AlN2Ti in I41/amd, tetragonal, migration of the In_N–V_N pair, an ordered alloy by optB86b-vdW on r²SCAN geometries (remark: not checked against measurements) → binding energy of the solute–vacancy pair (positive values mean binding) 1.47 eV
Ni2Al3 in P-3m1, Mn migration by the vacancy mechanism, on Ni's site, paired with a vacancy of Ni by r2SCAN meta-GGA (remark: not checked against measurements) → binding energy of the solute–vacancy pair (positive values mean binding) 0.14 eV
niobium(IV) carbide in Fm-3m, cubic, Ge diffusion via vacancies, on C's site, paired with a vacancy of C by PBEsol on r²SCAN geometries (remark: not checked against measurements; the ideal crystal is unstable in this method) → binding energy of the solute–vacancy pair (positive values mean binding) -0.02 eV
titanium disilicide in Fddd, orthorhombic, Cd diffusion via vacancies, on Si's site, paired with a vacancy of Si, axes a < b < c by PBEsol on r²SCAN geometries (remark: not checked against measurements) → binding energy of the solute–vacancy pair (positive values mean binding) 0.55 eV
niobium trialuminide in I4/mmm, tetragonal, Sb diffusion via vacancies, on Al's site, paired with a vacancy of Al by RPBE on r²SCAN geometries (remark: not checked against measurements) → binding energy of the solute–vacancy pair (positive values mean binding) 0.74 eV
TaN in P-62m, Pd migration by the vacancy mechanism, on Ta's site, paired with a vacancy of Ta by RPBE on r²SCAN geometries (remark: not checked against measurements; may not be converged with the cell's size) → binding energy of the solute–vacancy pair (positive values mean binding) -0.09 eV
rhodium aluminide in Pm-3m, cubic, In diffusion via vacancies, on Rh's site, paired with a vacancy of Rh by RPBE on r²SCAN geometries (remark: not checked against measurements; may not be converged with the cell's size) → binding energy of the solute–vacancy pair (positive values mean binding) 0.25 eV
NbN in P-6m2, Pd migration by the vacancy mechanism, on N's site, paired with a vacancy of N by RPBE on r²SCAN geometries (remark: not checked against measurements; the host rearranges differently round the pair and the lone vacancy) → binding energy of the solute–vacancy pair (positive values mean binding) 0.64 eV
iridium dioxide in P42/mnm, tetragonal, Si diffusion via vacancies, on Ir's site, paired with a vacancy of Ir by RPBE on r²SCAN geometries (remark: not checked against measurements) → binding energy of the solute–vacancy pair (positive values mean binding) 0.02 eV
trinickel silicide in Pm-3m, cubic, vanadium diffusion via vacancies, on Ni's site, paired with a vacancy of Ni by optB86b-vdW on r²SCAN geometries (remark: not checked against measurements) → binding energy of the solute–vacancy pair (positive values mean binding) 0.05 eV
moly disilicide in I4/mmm, tetragonal, Y diffusion via vacancies, on Mo's site, paired with a vacancy of Mo by PBEsol on r²SCAN geometries (remark: not checked against measurements; may not be converged with the cell's size) → binding energy of the solute–vacancy pair (positive values mean binding) 0.32 eV
AlIr in Pm-3m, cubic, Os diffusion via vacancies, on Ir's site, paired with a vacancy of Ir by r2SCAN meta-GGA (remark: not checked against measurements; the ideal crystal is unstable in this method) → binding energy of the solute–vacancy pair (positive values mean binding) -0.10 eV
dipalladium silicide in P-62m, hexagonal, Re diffusion via vacancies, on Pd's site, paired with a vacancy of Pd by optB86b-vdW on r²SCAN geometries (remark: not checked against measurements) → binding energy of the solute–vacancy pair (positive values mean binding) 0.32 eV
AlOs in Pm-3m, cubic, Sn diffusion via vacancies, on Al's site, paired with a vacancy of Al by r2SCAN meta-GGA (remark: not checked against measurements; in the lowest pair an atom of Os has filled the Al vacancy and left its own site empty) → binding energy of the solute–vacancy pair (positive values mean binding) 0.51 eV
zirconium boride in P6/mmm, hexagonal, Au diffusion via vacancies, on Zr's site, paired with a vacancy of Zr by PBEsol on r²SCAN geometries (remark: not checked against measurements; may not be converged with the cell's size) → binding energy of the solute–vacancy pair (positive values mean binding) 0.53 eV
MoC in P-6m2, Zn migration by the vacancy mechanism, on Mo's site, paired with a vacancy of Mo by RPBE on r²SCAN geometries (remark: not checked against measurements; the host rearranges differently round the pair and the lone vacancy) → binding energy of the solute–vacancy pair (positive values mean binding) 0.57 eV